Calculated properties

* aqueous-phase Si–H bond scission by H2O with H₃PO₄ assistance in the Si model cluster Si(SiH₃)₃-H, 3 additional explicit water molecules, 1 M etchant, direct pathway without adduct formation: r²SCAN-D4/SMD//B3LYP-D4 (remark: this method missed its lab check; the change with temperature is unreliable) log₁₀(k_TST/s⁻¹) per bond (80 °C, [etchant] = 1 M) -8.5, log₁₀(k_TST/s⁻¹) per bond (160 °C, [etchant] = 1 M) -6.5
* NH₃-induced Si–Si bond scission in the silicon model cluster Si(SiH₃)(OH)₂–SiH₃ in the aqueous phase, explicit solvation by 3 further H2O, 1 mol dm⁻³ etchant, by an associative mechanism: ωB97M-V/C-PCM//B3LYP-D4 (remark: this method missed its lab check; the change with temperature is unreliable) log₁₀(k_TST/s⁻¹) per bond (80 °C, [etchant] = 1 M) -2.6
* aqueous oxidation of the Si-H bond of SiH-H on an edge of a ten-atom cage cut from silicon and capped with H, as on a (100) face (a cluster model of silicon) by peracetic acid, with 3 extra water molecules treated explicitly, 1 mol L⁻¹ etchant, oxidation via a multistep mechanism: ωB97M-V/C-PCM//B3LYP-D4 (remark: this method missed its lab check; the change with temperature is unreliable) log₁₀(k_TST/s⁻¹) per bond (80 °C, [etchant] = 1 M) -10.8
* HF-induced splitting of SiH₂(OH)-Ge(SiH₃)₃ (SiGe model cluster) at its Si–Ge bond under aqueous conditions, explicit solvation by 3 further H2O, 1 mol dm⁻³ etchant, by an associative mechanism: ωB97M-V/C-PCM//B3LYP-D4 (remark: this method missed its lab check; the change with temperature is unreliable; ωB97M-V's barriers for Ge and SiGe are far above those from measured etch rates) log₁₀(k_TST/s⁻¹) per bond (80 °C, [etchant] = 1 M) 1.4
* the aqueous cleavage of the Si-N bond of Si(OH)3-NH2 (a cluster model of silicon nitride) by H2F3⁻, 3 further explicit waters, etchant at 1 mol/L, associative path: LC-ωPBE-D3(BJ)/SMD//B3LYP-D4 (remark: this method missed its lab check; the change with temperature is unreliable; ωB97M-V's Si-N barriers are far below those from measured etch rates) log₁₀(k_TST/s⁻¹) per bond (80 °C, [etchant] = 1 M) 8.1
* the aqueous cleavage of the Si-Sn bond of SiF3-SnH3 (a cluster model of SiGeSn) by F⁻, 3 further explicit waters, etchant at 1 mol/L, associative path: LC-ωPBE-D3(BJ)/SMD//B3LYP-D4 (remark: this method missed its lab check; the change with temperature is unreliable; rough, as its top isn't a saddle) log₁₀(k_TST/s⁻¹) per bond (80 °C, [etchant] = 1 M) 6.8
* hydrolytic Si–O scission aided by NH₃(aq) in the Si(CH₃)(OH)₂-OSiH₃ cluster representing a low-k SiCOH dielectric, explicit solvation by 3 further H2O, 1 mol dm⁻³ etchant, by an associative mechanism: ωB97M-V/C-PCM//B3LYP-D4 (remark: this method missed its lab check; the change with temperature is unreliable) log₁₀(k_TST/s⁻¹) per bond (80 °C, [etchant] = 1 M) 0.4
* Mo–O bond cleavage in MoO₂(OH)-OMoO₂OH (MoO₃ cluster model) by HO₂⁻ in aqueous solution with the anion's O–O bond left intact, 3 additional explicit water molecules, 1 M etchant, pathway in which the metal first binds the incoming group: LC-ωPBE-D3(BJ)/SMD//B3LYP-D4 (remark: this method missed its lab check; the change with temperature is unreliable; the vibrations don't confirm a saddle; the metal has fewer neighbors than in many solids, so may react far more easily than its film; the metal may hold too few waters; ωB97M-V's barriers on metals are below measured ones; forms with a further bridge, which can be much lower, were left out) log₁₀(k_TST/s⁻¹) per bond (80 °C, [etchant] = 1 M) 5.0
* cleavage of the Si–H bond in the SiGe cluster model SiH(GeH₃)F-H by aqueous F⁻, explicit solvation by 3 further H2O, 1 mol dm⁻³ etchant, by an associative mechanism: LC-ωPBE-D3(BJ)/SMD//B3LYP-D4 (remark: this method missed its lab check; the change with temperature is unreliable) log₁₀(k_TST/s⁻¹) per bond (80 °C, [etchant] = 1 M) -3.5
* OH⁻-induced splitting of Ga(OH)₂(H₂O)-AsH₂ (GaAs model cluster) at its Ga–As bond under aqueous conditions, extra explicit H2O: 2, etchant: 1 mol/L, reaction type: hydrolysis: r²SCAN-D4/SMD//B3LYP-D4 (remark: this method missed its lab check; the change with temperature is unreliable; the metal has fewer neighbors than in many solids, so may react far more easily than its film; the metal may hold too few waters; ωB97M-V's barriers on metals are below measured ones) log₁₀(k_TST/s⁻¹) per bond (80 °C, [etchant] = 1 M) -0.2
* cleavage of the Ti-O bond in Ti(OH)₃-OSi(OH)₃ (a model cluster for Ti silicate) by aqueous HF, 3 additional explicit water molecules, 1 M etchant, pathway in which the metal first binds the incoming group: ωB97M-V/C-PCM//B3LYP-D4 (remark: this method missed its lab check; the change with temperature is unreliable; the metal has fewer neighbors than in many solids, so may react far more easily than its film; the metal may hold too few waters; ωB97M-V's barriers on metals are below measured ones; forms with a further bridge, which can be much lower, were left out) log₁₀(k_TST/s⁻¹) per bond (80 °C, [etchant] = 1 M) 6.6
* the aqueous cleavage of the Ga-O bond of GaF2(H2O)-OGa(OH)2(H2O) (a cluster model of Ga2O3) by water, 3 further explicit waters, in pure water, hydrolysis: ωB97M-V/C-PCM//B3LYP-D4 (remark: this method missed its lab check; the change with temperature is unreliable; the metal has fewer neighbors than in many solids, so may react far more easily than its film; the metal may hold too few waters; ωB97M-V's barriers on metals are below measured ones; forms with a further bridge, which can be much lower, were left out) log10(k_Eyring/s⁻¹) per bond at 80 °C in pure water 6.7, log10(k_Eyring/s⁻¹) per bond at 160 °C in pure water 7.8